Calculated properties

Crystal	Space group	Method	Volume scaling exponent of the magnetic moment	Bulk modulus B [GPa]
Sr2CoAuN	P4/mmm	DFT-r2SCAN	1.06	66.6